Within r2SCAN meta-GGA, BaCaH2N2 (space group I41md) is found to have an average ε∞ of 4.444 and a polarization-averaged long-wavelength refractive index of 2.108. W₃N (space group P6₃22, hexagonal) was studied in DFT-LDA, where its E_f equals -0.26 eV/atom. NaLi₂Tl₂Br₅ (space group Cm, monoclinic) was studied in PET-MAD-S 1.6 (machine-learned potential), where its E_f equals -1.52 eV/atom. CdIn2SiAs4 (space group I-42m) was studied in DFT (PBEsol), where its isotropic shear modulus μ (Hill approximation) equals 29.02 GPa, its Hill-averaged Young's modulus equals 75.13 GPa, its C11 equals 88.78 GPa, its C12 equals 46.66 GPa and its C13 equals 48.86 GPa. SnGe₄ (space group Imma, orthorhombic) (+2.4% biaxial strain in the (100) plane) was studied in r2SCAN meta-GGA, where its longest Sn–neighbour distance in the first coordination sphere equals 2.654 angstrom and its perpendicular strain ε⊥ along the (100) normal equals -1.168 %. Within HSE06+D3, C₂BrNO (space group P-1, triclinic) (at 4.5 GPa) is found to have a theoretical lowest direct band-gap energy E_dir of 3.679 eV. AlBP₂ (space group Pmn2₁, orthorhombic) (+0.75% uniaxial strain along [100]) was studied in PET-OMat-S (machine-learned potential), where its direction-averaged lattice contribution to the thermal conductivity at 300 K equals 53.48 W/mK and its orientation-averaged phonon thermal conductivity at 300 K for isotopically pure material equals 54.14 W/mK. VRuNi₂ (space group P4/mmm, tetragonal) was studied in PBEsol+DMFT, where its maximum PM-phase persistent d-shell moment equals 0.132 μ_B, its maximum short-time (τ = 0) d-shell moment equals 1.845 μ_B and its quasi-particle mass in units of the bare band mass equals 1.449. Within HSE06+D3(BJ), ZrIBr₂ (space group Ama2, orthorhombic) is found to have an E_f of -1.65 eV/atom. Within PET-OMat-S (machine-learned potential), Na₄Au₂PSb (space group Amm2, orthorhombic) (remark: without LO-TO splitting) is found to have a highest Γ-point phonon frequency of 308 cm^-1. HfTi₂V₆Mn₃ (space group Immm, orthorhombic) was studied in DFT-LDA, where its electronic density of states near the Fermi level (within about 0.4 eV) equals 1.050 states/eV per atom. Ti2WIn (space group P4/mmm) was studied in HSE03+SOC, where its θD from elastic constants equals 355.3 K. Within DD-PBE0, TiGeO4 (space group Cmmm) (on the lattice of HfGeO4) is found to have a theoretical lowest direct band-gap energy E_dir of 2.314 eV. Within DFT (PBEsol), MgPbCdCuTe₄ (space group P2/m, monoclinic) is found to have a lowest zone-center optical phonon frequency (negative if imaginary) of -55.42 cm^-1. Within DFT (PBEsol), KNa2TlBr2Cl2 (space group P2/m) is found to have an E_f of -1.57 eV/atom. Within CAM-B3LYP, PbB₂Se₂S₂ (space group C2, monoclinic) is found to have a theoretical bandgap energy of 5.46 eV. SrCuGaN (space group P4/nmm, tetragonal) was studied in r2SCAN meta-GGA, where its cell parameter a equals 3.785 angstrom, its c-axis length equals 9.581 angstrom, its crystal density equals 5.684 g cm⁻³ and its ⟨dNN⟩ equals 2.185 angstrom. Within GW (G0W0@HSE06), RbK₂Cl₃ (space group P-3m1, trigonal) is found to have a theoretical bandgap energy of 8.37 eV. ReB2 (space group R-3m) was studied in HSE06 hybrid DFT, where its lowest zone-center optical phonon frequency (negative if imaginary) equals 93.65 cm^-1. Within DFT (PBEsol), BeMgSe₂ (space group C2, monoclinic) is found to have an average ε∞ of 5.521 and a polarization-averaged long-wavelength refractive index of 2.350. Within r2SCAN+D3(BJ)+SOC, 1T-vanadium ditelluride (space group P-3m1, trigonal) is found to have an electronic density of states near the Fermi level (within about 0.2 eV) of 0.738 states/eV per atom, a max. atomic spin moment ms of 1.603 μ_B and a largest orbital moment magnitude on any atom of 0.048 μ_B. Within HSE06 hybrid DFT, PtCuGa2 (space group I-4m2) is found to have an average volume per atom of 14.2 Å^3/atom. MgCd₂Sc₆In₃ (space group C2/m, monoclinic) was studied in r2SCAN meta-GGA, where its electronic density of states near the Fermi level (within about 0.4 eV) equals 0.728 states/eV per atom and its highest zone-center phonon frequency of the computed cell equals 292.4 cm^-1. Within PBEsol+D3, ZnIn₃AsS₄ (space group P1, triclinic) is found to have an average volume per atom of 24.0 Å^3/atom.